DFT results

Calculations on rhombohedral CuAlO2 (11-20)/In2Si2O7 (110) with r2SCAN+rVV10 with HSE06 band edges yield an Ev(film) - Ev(substrate) of 2.66 eV and an Ec(film) - Ec(substrate) of 1.38 eV.

Calculations on C2/c Nb2O5(100) on Pmc21 AlGaN2(100) [wurtzite (11-20)] with r2SCAN+rVV10 with HSE06 band edges yield an Ev(film) - Ev(substrate) of -1.08 eV and an Ec(film) - Ec(substrate) of -1.37 eV.

Calculations on Si (110)/PrAlO3 (10-14) with r2SCAN+rVV10 with HSE06 band edges (remark: 4f levels left out) yield an Ev(film) - Ev(substrate) of 4.04 eV and an Ec(film) - Ec(substrate) of -0.285 eV.

With r2SCAN+rVV10 with HSE06 band edges, we obtain for ZnF2 (100)/trigonal Si3N4 (10-10) an Ev(film) - Ev(substrate) of -3.25 eV and an Ec(film) - Ec(substrate) of -3.24 eV.

Calculations on Fm-3m NaF(100) on F-43m TiPtSn(110), fit 2 with r2SCAN+rVV10 with HSE06 band edges yield an Ev(film) - Ev(substrate) of -6.00 eV and an Ec(film) - Ec(substrate) of 1.63 eV.

With r2SCAN+rVV10 with HSE06 band edges, we obtain for Fd-3m C(110) on F-43m AlSb(110) an Ev(film) - Ev(substrate) of 0.171 eV and an Ec(film) - Ec(substrate) of 3.92 eV.

Calculations on Fm-3m CaTe(100) on Fd-3m Si(100), fit 2 with r2SCAN+rVV10 with HSE06 band edges yield an Ev(film) - Ev(substrate) of -0.688 eV and an Ec(film) - Ec(substrate) of 0.220 eV.

With r2SCAN+rVV10 with HSE06 band edges, we obtain for Si3Ge (110) [diamond structure (100)]/InGa3N4 (010) [wurtzite (11-20)] an Ev(film) - Ev(substrate) of 1.67 eV and an Ec(film) - Ec(substrate) of 0.304 eV.